r2SCAN predicts that an O atom (bonded to 4 In; 3.10 Å from the defect) at an O vacancy holding two H (charge +2; as one H on metal and a hydroxyl; the missing O was bonded to 4 In; nearest metals In at 1.9 Å, In at 2.2 Å, In at 2.3 Å, In at 2.5 Å and In at 3.7 Å) in amorphous-phase In2O3 (remark: not checked against measurements; a learned potential made the glass; without the cell's charged background, about 0.2 eV higher per unit of positive charge; with the core hole its sign may differ) has an initial-state O 1s core-level binding energy shift relative to the O average in the defect-free film of 0.30 eV and an initial-state ΔBE(O 1s) vs. the same atom without the defect of 0.10 eV.

r2SCAN predicts that an O atom (bonded to 3 In and 1 Ga; 3.46 Å from the defect) at interstitial H (charge -1; as a hydroxyl; nearest metals Ga at 2.5 Å, Ga at 2.6 Å, In at 2.7 Å, In at 2.7 Å and In at 2.8 Å) in amorphous oxide with a metal composition of In:Ga:Zn = 2:1:1 (remark: not checked against measurements; a learned potential made the glass; metals trap two of the electrons, and in HSE06 such forms are almost never as stable as charge +1; includes a lasting rearrangement of the glass; without the cell's charged background, about 0.2 eV higher per unit of positive charge; with the core hole its sign may differ) has an initial-state O 1s core-level binding energy shift relative to the O average in the defect-free film of -0.12 eV and an initial-state ΔBE(O 1s) vs. the same atom without the defect of 0.19 eV.